IrAg3 in Pmm2; DFT-PBEsol; density: 13.50 g/cm³; mean distance to the nearest neighbour: 2.727 Å; lattice constant a: 2.727 Å; lattice constant b: 4.715 Å; lattice constant c: 4.935 Å; mean distance from the Ir site to its 12 nearest neighbours: 2.817 Å
Ge2SnC3 in P3m1; rev-vdW-DF2; density: 6.008 g/cm³; mean distance to the nearest neighbour: 1.936 Å; lattice constant a: 2.966 Å; lattice constant c: 10.88 Å; mean distance from the Sn site to its first shell of neighbours: 2.321 Å
ordered Ga0.25Al0.75Sb0.5As0.5 in R3m; DFT-PBEsol; density: 4.360 g/cm³; mean distance to the nearest neighbour: 2.514 Å; lattice constant a: 4.183 Å; lattice constant c: 41.02 Å; mean distance from the Sb site to its 4 nearest neighbours: 2.617 Å
L12 Fe3Ga in Pm-3m, -1.5% uniaxial strain along [001]; DFT-PBEsol; density: 8.433 g/cm³; mean distance to the nearest neighbour: 2.538 Å; shortest distance from Ga to its first shell of neighbours: 2.538 Å; longest distance from Ga to its first shell of neighbours: 2.565 Å; mean transverse strain: 0.693 %
CuCdSnO3 in P4mm; r2SCAN+D3(BJ); density: 7.293 g/cm³; mean distance to the nearest neighbour: 2.091 Å; lattice constant a: 3.804 Å; lattice constant c: 10.79 Å; mean distance from the Cu site to its 4 nearest neighbours: 1.921 Å
GaIn2Sb3 in P3m1; DFT-PBE; density: 5.403 g/cm³; mean distance to the nearest neighbour: 2.775 Å; lattice constant a: 4.584 Å; lattice constant c: 11.23 Å; mean distance from the In site to its 4 nearest neighbours: 2.838 Å
W2NbReS8 in P3m1; PBE+D3(BJ); density: 7.125 g/cm³; mean distance to the nearest neighbour: 2.415 Å; lattice constant a: 3.199 Å; lattice constant c: 23.75 Å; mean distance from the Nb site to its 6 nearest neighbours: 2.442 Å
MoCoIr in Imma; DFT-PBEsol; density: 14.31 g/cm³; mean distance to the nearest neighbour: 2.514 Å; lattice constant a: 4.660 Å; lattice constant b: 5.084 Å; lattice constant c: 6.798 Å; mean distance from the Mo site to its 16 nearest neighbours: 2.876 Å